Calculated properties

Q: What does PBEsol give for a (101) film of BaCo2N2 (about 8 Å thick (on the ordered crystal's own axes), with Cu for the outermost Co)?
A: The density of states within about 0.2 eV of the Fermi level is 0.507 states/eV per atom, the spin polarisation near the Fermi level is -24.96 % and the largest spin moment on one atom is 0.688 μB.

Task: estimate the BEEF-vdW result for YSc2Hf3N6 (space group C2/m).
Answer: density of states within about 0.4 eV of the Fermi level 0.243 states/eV per atom

Task: estimate the PBEsol result for the neutral V_Be defect in tetragonal BeAl2Te4 (space group No. 82) (35-atom cell, chemical potentials of the pure elements).
Answer: formation energy 1.72 eV

Task: estimate the PBEsol result for monoclinic SrInClBr2 (space group No. 11).
Answer: bulk modulus 14 GPa

Q: What does MACE-MPA-0 (machine-learned potential) give for the Al_Sn defect in monoclinic ZrSnS2Se2 (space group No. 9) (1 out of 4)?
A: The substitution energy is -0.68 eV.

Task: estimate the HSE06 result for the neutral H_i defect in tetragonal Ta8Pt (space group No. 139) (in the tantalum-rich limit, using a cell of 27 atoms) (remark: doubtful: it includes the strain energy of another functional's geometry).
Answer: formation energy -0.43 eV

Task: estimate the PBEsol result for the Au_Nb defect in D022 niobium trialuminide (1 out of 9).
Answer: density of states within about 0.4 eV of the Fermi level 0.222 states/eV per atom

Task: estimate the PBEsol result for cubic LiZrCu4 (space group No. 216).
Answer: volume 13.7 Å³/atom

Task: estimate the r2SCAN+D3(BJ) result for tetragonal Y4InSe2S (space group No. 139).
Answer: formation energy -1.79 eV/atom

Q: What does r2SCAN give for a rhombohedral ZnMoF6(11-20) slab (space group No. 148) (13.0 Å thick)?
A: The largest spin moment on one atom is 1.282 μB.

Task: estimate the HSE06 result for Sn substituting for Sb (next to 1 Ga and 3 In) in In2Ga6As5Sb3 (space group P3m1) (1 in 9).
Answer: computed gap between filled and empty levels 0.000 eV

Task: estimate the PBEsol result for a (110) thin film of CaPtZn3 (approximately 10 Å in thickness, {112}-oriented in the parent tetragonal frame, lanthanum in place of the outermost calcium).
Answer: density of states within about 0.2 eV of the Fermi level 0.487 states/eV per atom

Task: estimate the HSE06 result for the Bi_Si defect (next to 7 Co and 1 Pt) in trigonal Co3Pt2NiSi3 (space group No. 156) (1 out of 12).
Answer: density of states within about 0.4 eV of the Fermi level 0.275 states/eV per atom

Task: estimate the vdW-DF2 result for rhombohedral La3Y5S8 (space group No. 166).
Answer: density of states within about 0.4 eV of the Fermi level 0.523 states/eV per atom

Task: estimate the r2SCAN result for the Sb_Zr defect (6-fold site) in hexagonal zirconium(II) oxide (16.7% Sb-doped).
Answer: lattice constant a 5.271 Å, lattice constant c 3.463 Å, mean distance from the doped site to its 6 nearest neighbours 2.568 Å and change in volume per atom 7.926 %

Task: estimate the PBEsol result for orthorhombic SrPtAuAl5 (space group No. 44).
Answer: formation energy -0.65 eV/atom